According to MS2, trigonal In₃Al₂BP₃Sb₃ in No. 157 (remark: doubtful: it includes the strain energy of another functional's geometry) has an energy of mixing ΔE_mix (reference states: InAlPSb and InBPSb, both in space group P3m1) of -17.61 meV per atom.